Simulation summary

r2SCAN with spin–orbit coupling gives n-type carriers in AlGaO2 [R-3m] (remark: The undoped crystal's own electrons and holes change the coefficient by 10 μV/K or more up to 10²⁰ per cm³ at 300 K, up to 10²⁰ at 600 K and up to 10²⁰ at 900 K, and the second set's often at heavier doping and lower temperature too. Those values, of which some even have their sign reversed, hang on the overlap, and on giving electrons and holes the same relaxation time. r2SCAN can close a real gap. HSE06 gives these bands a gap of 0.08 eV) a peak thermoelectric power factor per relaxation time at 600 K for a thermopower magnitude of 100 μV/K or more of 72 ×10¹⁰ W/(m K² s).
HSE06 with spin–orbit coupling gives n-type carriers in copper(I) vanadate (Cu3VO4) [I-42m] a maximum PF/τ at 300 K of 9.6 ×10¹⁰ W/(m K² s), a maximum PF/τ at 600 K of 26 ×10¹⁰ W/(m K² s) and a maximum PF/τ at 900 K of 39 ×10¹⁰ W/(m K² s).
r2SCAN with spin–orbit coupling gives n-type carriers in lanthanum copper oxysulfide (LaCuOS) [P4/nmm] a peak thermoelectric power factor per relaxation time at 900 K for a thermopower magnitude of 100 μV/K or more of 19 ×10¹⁰ W/(m K² s).
HSE06 with spin–orbit coupling gives holes in HZO (HfZrO4) [P4/nbm] a maximum PF/τ at 300 K of 59 ×10¹⁰ W/(m K² s), a maximum PF/τ at 600 K of 100 ×10¹⁰ W/(m K² s) and a maximum PF/τ at 900 K of 130 ×10¹⁰ W/(m K² s).